{"formula": "Co3Fe4", "case": "thin film exposing the (001) face, ~10 Å thick ({100} of the parent cubic lattice), outermost Fe replaced by Ru", "xc": "PBEsol+SOC", "density of states within about 0.2 eV of the Fermi level [states/eV per atom]": 1.452, "largest spin moment on one atom [μB]": 2.720, "largest orbital moment on one atom, in size [μB]": 0.062}
{"formula": "IrPdSi2", "sg": "P21/m", "case": "(110) surface, 8.8 Å film", "xc": "OFR2", "density of states within about 0.2 eV of the Fermi level [states/eV per atom]": 0.434}
{"formula": "Pd2SnTi(1 0 0) surface", "sg": "I4/mmm", "case": "film 8.5 angstroms in thickness", "xc": "rev-vdW-DF2", "density of states within about 0.2 eV of the Fermi level [states/eV per atom]": 1.052}
{"formula": "Al5Cu(1 0 1) surface", "sg": "P4/mmm", "case": "film 13.6 angstroms in thickness", "xc": "hybrid DFT (HSE06)", "remark": "doubtful", "density of states within about 0.2 eV of the Fermi level [states/eV per atom]": 0.352}